Simulation summary

With PBE+U, we obtain for FeMn2Rb3F9 (P6_3/mmc) a net magnetic moment of 0.00 μB/atom.
With DFT-LDA, we obtain for Cr2PBi (P-6m2) a net magnetic moment of 1.51 μB/atom.
Calculations on ordered SnIn0.5Al1.5O4 (Cm) with PW91 yield a mean electron effective mass of 0.33 m_e.
With PBE+D3(BJ), we obtain for Lu2GaAlO6 (C2/m) a calculated smallest direct gap of 3.524 eV.
Calculations on Co3Ru3MoTi (P4mm) (under 4 GPa) with PET-MAD-S 1.6 (machine-learned potential) yield a volume of 12.5 Å³/atom.
With LDA (VWN), we obtain for Ta2AsP (P-6m2) (+3% uniaxial strain along [11-20], other dimensions held) a density of states within about 0.2 eV of the Fermi level of 0.166 states/eV per atom and a mean Fermi velocity of 3.552 10⁵ m/s.
With DFT (PBEsol), we obtain for LiTi (P4/nmm) (remark: doubtful) a mean Fermi velocity of 2.543 10⁵ m/s.
Calculations on ScGaN2 (P4/mmm) (at 12 GPa) with DFT (PBE) yield a lattice constant a of 3.062 Å, a lattice constant c of 4.353 Å, a density of 5.806 g/cm³, a mean distance to the nearest neighbour of 2.165 Å, a shortest distance from Ga to its first shell of neighbours of 2.165 Å and a longest distance from Ga to its first shell of neighbours of 2.177 Å.